First-principles data

trigonal Mg$_{3}$S$_{2}$Te [P3m1], Zn substituting for Mg (next to 1 S and 3 Te), 1-in-12 replacement by DFT (r2SCAN) -> lattice constant a 4.170 Å, lattice constant c 10.25 Å, mean distance from the doped site to its 4 nearest neighbours 2.540 Å, change in volume per atom -1.234 %
WTa, (010) thin film, ~12 Å thick ({110} of the parent cubic lattice) by DFT (PBE) -> lattice constant a 3.239 Å, lattice constant b 4.557 Å, mean distance to the nearest neighbour 2.761 Å, height between the outermost atoms 9.259 Å
rhombohedral AlB$_{3}$P$_{2}$As$_{2}$ [R3m] by DFT (LDA) -> lattice constant a 3.413 Å, lattice constant c 34.27 Å
hexagonal Sc$_{3}$YB$_{8}$ [P6/mmm], N substituting for B (site 1 of 2), 1-in-16 replacement by DFT (r2SCAN) -> lattice constant a 6.305 Å, lattice constant c 3.636 Å, mean distance from the doped site to its 3 nearest neighbours 1.786 Å, change in volume per atom -1.928 %